First-principles data

HSE06 fit to orders gives CoO6Pr3 (#36) (transition: Curie) a mean-field Curie temperature from HSE06 energy mapping of 18 K, a θ_CW (HSE06, fit to magnetic configurations) of 18 K, a spin-wave bandwidth (HSE06, total-energy mapping) of 4 meV and a HSE06 spin wave stiffness coefficient from exchange constants fitted to spin configurations of 9 meV Å².